1. Mo3S2Se4 [#8]: GFN1-xTB (tight binding) (remark: doubtful: it relaxed to a cell whose proportions differ from the given one's by over 8%) calculated energy band gap 1.02 eV
2. NbW4Mo [Cmm2], (010) surface, 13.4 Å film: DFT-HSE06 calculated energy band gap 0.00 eV
3. Zr2Ga [P63/mmc], (10-10) surface, 4.2 Å film: r²SCAN+D3(BJ) calculated energy band gap 0.00 eV; vs expt.: bulk Zr2Ga (C16, I4/mcm): band gap 0 eV (a metal, no gap)
4. AuTe2Br [P1]: HSE06+D3(BJ) calculated energy band gap 0.00 eV